Crystal	Space group	Method	Stiffness matrix element C44 [GPa]	Hill-averaged Poisson ratio	Polycrystalline P-wave velocity [km/s]	Polycrystalline shear wave velocity [km/s]	Elastic Debye temperature θD [K]
ordered EuZnGe₀.₅Sn₀.₅	#187	PET-OMat-S (machine-learned potential)	35.26	0.219	3.291	1.975	222.8